Computed values

Crystal	Symmetry	System	Theory	Remark	Integrated p spin density inside the atomic PAW sphere [electrons]
HfO2	Pca21	La on Hf's site next to Zr on Hf's site, charge 0, spin 1/2, about C1 symmetry, nucleus: O with 1 O at 2.08 Å and 4 Hf at 2.19 to 2.32 Å, 2.08 Å from the atom with the most spin	hybrid DFT (HSE06)	a lower, rearranged state exists; the electron may be partly the host's own	0.339